ωB97M-V//ωB97X-D3(BJ) run on Rh(CO)(NH3)⁻(g) → Rh(NH3)⁻(g) + CO(g) (remark: not checked against measurements; unsure, as CCSD(T) disagrees) finished: dissociation energy at 0 K = 2.87 eV
ωB97M-V//ωB97X-D3(BJ) run on gas-phase dissociation Nb(NtBu)H⁺ → Nb(NtBu)⁺ + H (remark: not checked against measurements) finished: dissociation energy at 0 K = 2.64 eV
ωB97M-V//ωB97X-D3(BJ) run on dissociation of gas-phase SnCl2(OH)⁺ into SnCl(OH)⁺ and Cl (remark: not checked against measurements) finished: dissociation energy at 0 K = 3.06 eV
ωB97M-V//ωB97X-D3(BJ) run on the gas-phase dissociation AlF3(thf)⁻ (rearranged) → AlF3⁻ + THF, thf: tetrahydrofuran (remark: not checked against measurements) finished: dissociation energy at 0 K = 1.97 eV
ωB97M-V//ωB97X-D3(BJ) run on dissociation of TiCl3(OH)⁺ into TiCl3 and OH⁺ in the gas phase (remark: not checked against measurements) finished: dissociation energy at 0 K = 6.22 eV
ωB97M-V//ωB97X-D3(BJ) run on the gas-phase dissociation Ga(C5Me5)Me⁺ → Ga(C5Me5)⁺ + CH3 (remark: not checked against measurements; a structure keeps a stray imaginary mode) finished: dissociation energy at 0 K = 2.68 eV
ωB97M-V//ωB97X-D3(BJ) run on gas-phase dissociation BBr3(PMe3)⁺ → BBr3 + PMe3⁺ (remark: not checked against measurements) finished: dissociation energy at 0 K = 0.47 eV
ωB97M-V//ωB97X-D3(BJ) run on the gas-phase dissociation Ru(EtCp)Et(CO)⁻ (rearranged) → RuEt(CO)⁻ + EtCp (remark: not checked against measurements; a ground state's spin is unsure) finished: dissociation energy at 0 K = 4.10 eV